Crystal  Case  Functional  Remark  Result
clean TiN(100) surface  reaction C4H12NSi* + H2 → C4H13NSi + H* at a full inhibitor layer of bis(dimethylamino)dimethylsilane (bound by SiMe2(NMe2)2 → SiC4H12N* + C2H6N*; 1.1 per nm²), slab cell with a surface area of 1.78 nm²  RPBE//r2SCAN+rVV10  r2SCAN+rVV10 missed its lab check on layers' densities and losses; other bonds change too  reaction energy (from the separated reactants to the separated products) -0.08 eV
wurtzite-type AlN doped with beryllium on 8.33% of the cation sites and oxygen on 8.33% of the anion sites  cell and ions relaxed to zero stress, one Al44Be4N44O4 SQS cell, single ferroelectric domain  HSE  not checked against measurements  elastic constant C11 367 GPa; elastic constant C12 121 GPa; elastic constant C13 101 GPa; elastic constant C33 370 GPa; elastic constant C44 118 GPa